DFT results

| formula | case | theory | remark | ΔBE(Hf 4f7/2) vs. the substrate peak [eV] |
|---|---|---|---|---|
| hydroxylated (-111) surface of monoclinic HfO2 with 2.3 terminal and 2.3 bridging OH groups per nm² | surface Hf atom (bonded to 7 O and H; 2.0 Å below the adsorbate-free surface's top heavy atom) beside intact adsorbed SiH3(NEt2), adsorption density 0.76 nm⁻² | PBEsol ΔSCF on r²SCAN+rVV10 geometries | its lab check passed, but had no case like this; less sure for a transition metal in a compound | 0.06 |